Calculated properties

With r2SCAN, we obtain for a suspended 0.86 nm diameter [110]-oriented nanowire of TiAl3 (No. 139) (D022 structure, 20 atoms per repeat, as Al15Ti5, 300 K, current along the wire) (remark: not checked against measurements; magnetic here, unlike the bulk, perhaps spuriously; a lower magnetic state may have been missed) a ballistic conductance for a Fermi level shift of -0.2 eV of 3.15 G₀, a ballistic conductance for a Fermi level shift of -0.1 eV of 3.26 G₀, a ballistic conductance for a Fermi level shift of +0.1 eV of 3.05 G₀ and a ballistic conductance for a Fermi level shift of +0.2 eV of 3.96 G₀.

With RPBE on rescaled r²SCAN geometries, we obtain for a suspended 1.59 nm diameter [0001]-oriented nanowire of WC (No. 187) (54 atoms per repeat, as W27C27, 300 K, current along the wire) (remark: not checked against measurements; functionals differ widely on its moments) a ballistic conductance for a Fermi level shift of -0.2 eV of 18.7 G₀, a ballistic conductance for a Fermi level shift of -0.1 eV of 19.6 G₀, a ballistic conductance for a Fermi level shift of +0.1 eV of 17.5 G₀ and a ballistic conductance for a Fermi level shift of +0.2 eV of 17.2 G₀.

Calculations on a free-standing 0.64 nm diameter [100] nanowire of Ni2Si (Pnma) (15 atoms per repeat, as Ni10Si5, 300 K, current along the wire) with PBEsol on rescaled r²SCAN geometries (remark: not checked against measurements; partly reconstructed from the ideal cut; functionals differ widely on its moments) yield a ballistic conductance for a Fermi level shift of -0.2 eV of 2.09 G₀, a ballistic conductance for a Fermi level shift of -0.1 eV of 1.38 G₀, a ballistic conductance for a Fermi level shift of +0.1 eV of 2.68 G₀ and a ballistic conductance for a Fermi level shift of +0.2 eV of 2.99 G₀.

Calculations on a suspended 0.65 nm diameter [10-10]-oriented nanowire of Al3Pt2 (No. 164) (15 atoms per repeat, as Al9Pt6, 300 K, current along the wire) with PBEsol on rescaled r²SCAN geometries (remark: not checked against measurements; partly reconstructed from the ideal cut; very sensitive to the Fermi level) yield a ballistic conductance for a Fermi level shift of -0.2 eV of 2.91 G₀, a ballistic conductance for a Fermi level shift of -0.1 eV of 3.29 G₀, a ballistic conductance for a Fermi level shift of +0.1 eV of 1.71 G₀ and a ballistic conductance for a Fermi level shift of +0.2 eV of 0.719 G₀.